Calculated properties

InGa3Se2S2 (space group P3m1), -3% [1-100] uniaxial strain
functional: PBE+D3(BJ)
volume: 23.8 Å^3/atom

Pd3CoSe2Te2 (space group P3m1)
functional: MACE-MPA-0 (machine-learned potential)
volume: 19.6 Å^3/atom

Cd2STe (space group Cm)
functional: SevenNet-0 (machine-learned potential)
volume: 31.0 Å^3/atom

Pd2Co3 (space group R-3m), (001) biaxial strain, ε = -0.8%
functional: MEAM (force field)
volume: 12.6 Å^3/atom

Zn2SeTe (space group P-4m2)
functional: PET-OMat-S (machine-learned potential)
volume: 26.5 Å^3/atom

WSnS4 (space group P-6m2), external pressure of 1.5 GPa
functional: optB88-vdW
volume: 20.0 Å^3/atom

Zr2MoN3 (space group Immm), at 12 GPa
functional: DFT-PBE
volume: 11.0 Å^3/atom

RbLiTe2 (space group P63/mmc), external pressure of 1.5 GPa
functional: SevenNet-0 (machine-learned potential)
remark: doubtful: it relaxed to a cell whose proportions differ from the given one's by over 8%
volume: 34.8 Å^3/atom